DFT results

With rev-vdW-DF2, we obtain for Ru(CH3C(CH2)CH3)Cl(CO)3* → RuCl(CO)3* + CH3C(CH2)CH3* on the Al/Ru-terminated RuAl(110) surface (remark: the barrier may be far too high, as the path may not begin at the reactant's lowest pose) a TS Ru···C distance (bond cleavage) of 3.00 Å, a ν_imag of the transition state (magnitude, slab frozen) of 35 cm-1, a q_ads(TS), net Bader charge of -1.72 e and a ZPE correction to Ea,fwd of -0.05 eV.